When the (110) surface plane of chalcopyrite zinc tin diarsenide [I-42d] (slab thickness = 8.3 Å) is calculated with PBEsol, the ionisation energy is 4.87 eV. When Ga3AsSb2 [P3m1] is calculated with PBE, the cell parameter a is 4.292 angstrom, the c lattice constant is 10.50 angstrom, the mass per unit volume is 5.228 g cm⁻³, the mean nearest-neighbour distance is 2.588 angstrom and the minimum distance between any two atoms is 2.492 angstrom. We ran PBEsol on the (010) surface of NbW [Cmmm] (11.3 Å film) and found that its DOS within ~0.2 eV of EF is 0.786 states/eV per atom. We ran MACE-MPA-0 (machine-learned potential) on the (010) surface plane of MgSnO2 [P21/m] (slab thickness = 3.6 Å) and found that its surface energy is 0.66 J m-2.